Computed values

In on Ru's site in amorphous Ru50Zr50, mean over sites by RPBE on r2SCAN geometries (remark: the same calculation in r2SCAN missed its lab check; a learned potential made the glass; some hops differ from the host atom's; sites were chosen for an easy hop of the host's atom) => relative activation energy for vacancy hopping vs Ru (barrier difference less binding) -0.25 eV
Nb on Ru's site in amorphous Ru50Ta50, mean over sites by RPBE on r2SCAN geometries (remark: the same calculation in r2SCAN missed its lab check; a learned potential made the glass; only 1 site gave a value; sites were chosen for an easy hop of the host's atom) => relative activation energy for vacancy hopping vs Ru (barrier difference less binding) -0.44 eV
Bi at an Ru site in a-Ru₅₀Zr₅₀, site average by PBEsol on r2SCAN geometries (remark: the same calculation in r2SCAN missed its lab check; a learned potential made the glass; only 2 sites gave a value; sites were chosen for an easy hop of the host's atom) => relative activation energy for vacancy hopping vs Ru (barrier difference less binding) -0.65 eV
Bi at an Ru site in a-Ru₈₀P₂₀, site average by PBEsol on r2SCAN geometries (remark: the same calculation in r2SCAN missed its lab check; a learned potential made the glass; some hops end in hardly any well; some hops differ from the host atom's; only 2 sites gave a value; sites were chosen for an easy hop of the host's atom) => relative activation energy for vacancy hopping vs Ru (barrier difference less binding) -1.21 eV
Nb at an Ru site in a-Ru₅₀Zr₅₀, site average by PBEsol on r2SCAN geometries (remark: the same calculation in r2SCAN missed its lab check; a learned potential made the glass; some hops differ from the host atom's; sites were chosen for an easy hop of the host's atom) => relative activation energy for vacancy hopping vs Ru (barrier difference less binding) 0.47 eV
Au at an Ru site in a-Ru₇₀Ta₃₀, site average by DFT-r2SCAN (remark: this method missed its lab check; a learned potential made the glass; only 2 sites gave a value; sites were chosen for an easy hop of the host's atom) => relative activation energy for vacancy hopping vs Ru (barrier difference less binding) -0.63 eV
In at an Ru site in a-Ru₈₀P₂₀, site average by RPBE on r2SCAN geometries (remark: the same calculation in r2SCAN missed its lab check; a learned potential made the glass; some hops end in hardly any well; only 2 sites gave a value; sites were chosen for an easy hop of the host's atom) => relative activation energy for vacancy hopping vs Ru (barrier difference less binding) -1.00 eV